{"compound": "Ti–Cu–Ir–Co metallic glass (52 at.% Ti, 30 at.% Cu, 13 at.% Ir and 5 at.% Co)", "method": "DFT-r2SCAN", "remark": "a learned potential made the glass", "mass density ρ_m [g/cc]": 8.097, "⟨CN⟩": 12.373, "mean nearest-neighbour bond distance [Å]": 2.760, "ΔE_f [eV/atom]": -0.244}
{"compound": "a-TiLuZrOx (Ti:Lu:Zr = 48:40:12)", "method": "r2SCAN+rVV10", "remark": "a learned potential made the glass", "mass density ρ_m [g/cc]": 6.422, "elastic modulus [GPa]": 117.822, "mean cationic coordination number ⟨CN⟩": 6.085, "mean nearest-neighbour bond distance [Å]": 2.101, "ΔE_f [eV/atom]": -3.554}
{"compound": "a-SnSiWGaOx (Sn:Si:W:Ga = 52:21:20:7)", "method": "r2SCAN+rVV10", "remark": "a learned potential made the glass", "mass density ρ_m [g/cc]": 5.486, "elastic modulus [GPa]": 83.140, "mean cationic coordination number ⟨CN⟩": 5.101, "mean nearest-neighbour bond distance [Å]": 1.924, "ΔE_f [eV/atom]": -2.078}
{"compound": "amorphous Ta62Hf28Zr10 oxide", "method": "r2SCAN+rVV10", "remark": "a learned potential made the glass", "mass density ρ_m [g/cc]": 7.819, "elastic modulus [GPa]": 105.285, "mean cationic coordination number ⟨CN⟩": 5.933, "mean nearest-neighbour bond distance [Å]": 2.023, "ΔE_f [eV/atom]": -3.258}
{"compound": "Co–Hf–Nb metallic glass (67 at.% Co, 20 at.% Hf and 13 at.% Nb)", "method": "DFT-r2SCAN", "remark": "a learned potential made the glass", "dens. [g/cc]": 10.6}
{"compound": "a-GaHfOx (Ga:Hf = 90:10)", "method": "r2SCAN+rVV10", "remark": "a learned potential made the glass", "mass density ρ_m [g/cc]": 5.764, "elastic modulus [GPa]": 121.469, "mean cationic coordination number ⟨CN⟩": 4.842, "mean nearest-neighbour bond distance [Å]": 1.926, "ΔE_f [eV/atom]": -2.194}
{"compound": "a-Si–S (37 at.% Si and 63 at.% S)", "method": "r2SCAN+rVV10", "remark": "a learned potential made the glass", "mass density ρ_m [g/cc]": 1.686, "elastic modulus [GPa]": 13.376, "⟨CN⟩": 2.750, "mean nearest-neighbour bond distance [Å]": 2.157, "ΔE_f [eV/atom]": -0.572}
{"compound": "a-Hf-Al-O-N (cation ratio Hf:Al = 74:26, N/(N+O) = 0.34)", "method": "r2SCAN+rVV10", "remark": "a learned potential made the glass", "dens. [g/cc]": 8.60}